Zn3Mg6Sr2(10-10) surface (space group No. 189), 14.7 Å thick film / r²SCAN (remark: doubtful) / N(E) within ~0.2 eV of EF 0.588 states/eV per atom
HgPb2Br4 (space group C2/m) / PBEsol / E_f -0.83 eV per atom
ScOBr, neutral missing Br atom (VBr) in a sheet, 24 atoms/cell / HSE12 / theoretical maximum bandgap in the neighbourhood of the Fermi energy 3.462 eV / theoretical highest occupied to lowest unoccupied eigenvalue gap 1.573 eV / total magnetic moment per cell 1 μ_B / largest local magnetic moment (spin contribution) 0.124 μ_B
Mn4WNb5 (space group No. 123) / vdW-DF2 / N(E) within ~0.2 eV of EF 0.590 states/eV per atom
Pt3Ge2Si2(001) surface (space group No. 12), 5.0 Å thick film / r²SCAN (remark: doubtful) / N(E) within ~0.2 eV of EF 0.569 states/eV per atom
CoPdGe2Si2 (space group R3m), (11-20) surface, 5.9 Å film / r2SCAN+rVV10 / N(E) within ~0.2 eV of EF 0.501 states/eV per atom
MnFe3Co (space group Imm2), (010) surface, 3.5 Å film / r²SCAN / N(E) within ~0.2 eV of EF 0.636 states/eV per atom / spin polarization around the Fermi energy -59.76 %
Mg3Y3PtSi2 (space group P-62m) / OFR2 / N(E) within ~0.4 eV of EF 0.383 states/eV per atom
InSeO3F(001) surface (space group No. 2), 13.0 Å thick film / PBEsol / surface energy 0.28 J/m^2
SnPtSc2 (space group No. 123) / PET-OMAD-S (machine-learned potential) (remark: without LO-TO splitting) / ω_max(Γ) 237 cm-1
Co2IrHf2, thin (100)-oriented layer, thickness ≈ 10 Å, indices referred to the ordered cell, Fe substituted for the outermost Co / r²SCAN / net magnetic moment μ 0.48 μ_B/atom
AuRbO (space group No. 139) / PBEsol / volume per atom 23.5 Å³/atom
ordered Sr0.25Ca0.75Ag (space group No. 25), neutral missing Sr atom (VSr), 32 atoms/cell / PBEsol / N(E) within ~0.4 eV of EF 0.543 states/eV per atom
AlB2-type TbB2 / PBEsol / unit-cell edge length a 3.218 Å / lattice constant c 3.816 Å / calculated density 8.762 g/cc / mean nearest-neighbor separation 2.126 Å / minimum nearest-neighbour distance 1.858 Å; vs expt.: a = 3.28, c = 3.86 Å (hexagonal), density 8.34 g/cm³ (hexagonal, theoretical density)
YbBr2(001) surface (space group No. 58), 10.6 Å thick film / HSE06 (remark: 4f levels left out) / IP 7.25 eV
MoCaO4 (space group No. 141), neutral missing O atom (VO), 48-atom supercell, referenced to the pure elements / r2SCAN+rVV10 / E_form 5.35 eV